Within DFT (r2SCAN), monoclinic Cd$_{2}$Mg$_{2}$S$_{2}$SeTe (Pm, monoclinic) is found to have a bulk modulus of 52 GPa. Within SevenNet-l3i5 (machine-learned potential), Sc6TeSe (Amm2) is found to have a bulk modulus of 64 GPa. tetragonal Cu$_{2}$F$_{8}$Zr (I422, tetragonal) was studied in SevenNet-l3i5 (machine-learned potential), where its bulk modulus equals 42 GPa. monoclinic V$_{2}$W (C2/m, monoclinic) was studied in DFT (r2SCAN), where its bulk modulus equals 234 GPa. Within DFT-PBEsol, tetragonal Au$_{3}$CuIn$_{8}$ (P422, tetragonal) is found to have a bulk modulus of 79 GPa. monoclinic NbS$_{3}$SeW (Pm, monoclinic) was studied in rVV10, where its bulk modulus equals 54 GPa. orthorhombic CdNaRbSe$_{2}$ (Cccm, orthorhombic) was studied in SevenNet-0 (machine-learned potential), where its bulk modulus equals 14 GPa. tetragonal Fe$_{2}$Ga$_{5}$InSc$_{8}$ (I4/mmm, tetragonal) was studied in PET-OMat-S (machine-learned potential), where its bulk modulus equals 83 GPa.